{"compound": "C2H4N2Te2", "space_group": "P2_1/c", "method": "HSE06+D3", "calculated band gap [eV]": 1.75}
{"compound": "TiNb3CrN5", "space_group": "Imm2", "method": "SevenNet-l3i5 (machine-learned potential)", "remark": "without LO-TO splitting", "highest zone-center phonon frequency [cm⁻¹]": 529}
{"compound": "NaHSe (sodium hydrogen selenide)", "space_group": "Cc", "method": "hybrid DFT (HSE06)", "onset of strong absorption (10 per μm) [eV]": 5.008, "reflectance at 589 nm [%]": 8.015, "refractive index at 589 nm": 1.790, "extinction coefficient at 589 nm": 0.000, "refractive index at 193 nm": 2.409, "extinction coefficient at 193 nm": 0.822}
{"compound": "AgCu2AsSe4", "space_group": "I-42m", "system": "keeping the AgCu2SbSe4 lattice", "method": "SevenNet-l3i5 (machine-learned potential)", "elastic constant C44 [GPa]": 13.14, "Poisson's ratio (Hill average)": 0.366, "longitudinal speed of sound in a polycrystal [km/s]": 3.354, "transverse speed of sound in a polycrystal [km/s]": 1.540, "elastic Debye temperature [K]": 176.8}
{"compound": "Sc3Rh2Pt", "space_group": "P4/mmm", "system": "-2% biaxial strain in the (001) plane", "method": "HISS", "remark": "doubtful: the k-mesh, or the interpolation on it, may be too coarse", "density of states within about 0.2 eV of the Fermi level [states/eV per atom]": 0.328, "energy relative to the unstrained cell [meV/atom]": 14.20, "mean in-plane stress, positive in tension [GPa]": -6.774}
{"compound": "Sc2MnAuC", "space_group": "P4/mmm", "method": "DFT (PBEsol)", "remark": "not the ground state; without LO-TO splitting", "highest zone-center phonon frequency [cm⁻¹]": 787}
{"compound": "BiTe", "space_group": "Fm-3m", "method": "HSE12", "calculated band gap [eV]": 0.00}
{"compound": "Sr3Al2O6 (tristrontium aluminate)", "space_group": "R-3c", "method": "DFT (PBEsol)", "remark": "doubtful: two programs disagree under PBEsol", "lowest optical phonon at the zone centre (negative if imaginary) [cm⁻¹]": 41.61}